Task: estimate the PBEsol result for CaCdF4 (R-3m).
Answer: a-axis length 3.822 angstrom and unit cell dimension c 18.81 angstrom